First-principles data

r²SCAN predicts that WNiP [P-62m, #189] has an energy below which phonons contribute half of the electrical resistivity at 77 K of 14 meV. r²SCAN gives ordered W0.75Mo0.25 [Fm-3m, #225] an energy below which phonons contribute half of the electrical resistivity at 77 K of 20 meV.